At the r2SCAN level, Ba4Ag3AuSb4 (space group C2) shows a mean interatomic distance between silver and its 3 nearest neighbouring atoms of 2.776 Å and a mean interatomic distance between gold and its 3 nearest neighbouring atoms of 2.768 Å. At the r2SCAN level, Ca4AgAu3P4 (space group Imm2) shows a mean interatomic distance between silver and its 3 nearest neighbouring atoms of 2.472 Å.